compound & space group & system & theory & remark & result \\
\hline
Sc$_5$SeS$_5$(20$\bar{1}$) & C2/m & outermost layer Sc$_2$S$_3$, subsurface Sc$_3$SeS$_2$ & r²SCAN & - & workfunction 3.35 eV \\
cristobalite-like GeSe2 & I-42d & Ge on Se's site & r2SCAN+rVV10 with HSE06 band edges & further charges may be stable & free-to-bound emission linewidth at room temperature (electron capture in charge state +2) 0.39 eV \\
α-strontium orthophosphate & - & C substituting for O (CO), 6c site (0, 0, 0.33), most favorable growth conditions for this defect & r2SCAN with HSE06 band edges & further charges may be stable & formation energy (E$_F$ = E$_g$/2) 3.89 eV \\
carbon & Fd$\bar{3}$m & S–Al complex (SC–AlC) & r²SCAN & - & binding energy of the complex (energy cost of separating the pair) for (Al$_{\mathrm{C}}$-S$_{\mathrm{C}}$)$^{•}$ from Al$_{\mathrm{C}}$′ + S$_{\mathrm{C}}^{••}$ 2.53 eV; binding energy of the complex (energy cost of separating the pair) for (Al$_{\mathrm{C}}$-S$_{\mathrm{C}}$)$^{×}$ from Al$_{\mathrm{C}}$′ + S$_{\mathrm{C}}^{•}$ 1.01 eV; binding energy of the complex (energy cost of separating the pair) for (Al$_{\mathrm{C}}$-S$_{\mathrm{C}}$)′ from Al$_{\mathrm{C}}$′ + S$_{\mathrm{C}}^{×}$ 0.33 eV \\